Task: estimate the HSE06 result for N$_4$Nb$_2$TaV [#156] (remark: doubtful: it includes the strain energy of another functional's geometry).
Answer: heat of formation -1.25 eV atom⁻¹

Q: What does HSE06 give for CaCoGe$_2$Pd [#119] (remark: doubtful: it includes the strain energy of another functional's geometry)?
A: The heat of formation is -0.58 eV atom⁻¹.

Q: What does rMS-RPBEl give for Co4PtNi15 [P4/mmm] (remark: doubtful: it includes the strain energy of another functional's geometry)?
A: The heat of formation is -0.02 eV atom⁻¹.

Q: What does LDA give for CuIrSrZn [#160] (remark: doubtful: it includes the strain energy of another functional's geometry)?
A: The heat of formation is -0.17 eV atom⁻¹.

Q: What does vdW-DF3-opt2 give for Al$_6$Hf$_2$ScZr [#5] (remark: doubtful: it includes the strain energy of another functional's geometry)?
A: The heat of formation is -0.43 eV atom⁻¹.

Task: estimate the HSE06 result for Y4CTe2 [C2/m] (remark: doubtful: it includes the strain energy of another functional's geometry).
Answer: heat of formation -1.08 eV atom⁻¹

Q: What does PET-OMat-S+D3(BJ) (machine-learned potential) give for a sheet of BaSeS [Cmcm] (1 layer)?
A: The heat of formation is -1.35 eV atom⁻¹.

Q: What does PET-OMat-S (machine-learned potential) give for Mg3Ir2PdIn3 [P-62m]?
A: The heat of formation is -0.32 eV atom⁻¹.